formula & symmetry & theory & remark & mixing enthalpy with respect to P31c Ge₃N₄ and P31c Si₃N₄ [meV per atom] \\
\hline
Si₉Ge₃N₁₆ & P1, #1 & PW91 & doubtful: it includes the strain energy of another functional's geometry & 5.705 \\
Si₂GeN₄ & P1, #1 & B3LYP & doubtful: it includes the strain energy of another functional's geometry & 6.829 \\